r2SCAN+D4 run on HfMo6S14I4Br2Cl6 (C2/m) finished: total magnetic moment per atom = 0.00 μ_B/atom
r2SCANh run on Mg₁₂BeS₁₃ (R3, No. 146) finished: total magnetic moment per atom = 0.00 μ_B/atom
r2SCAN+rVV10 run on Cs₃TlW₂S₈ (Pc, No. 7) finished: total magnetic moment per atom = 0.00 μ_B/atom
DFT-r2SCAN run on FeNiP (P-62m) finished: total magnetic moment per atom = 0.00 μ_B/atom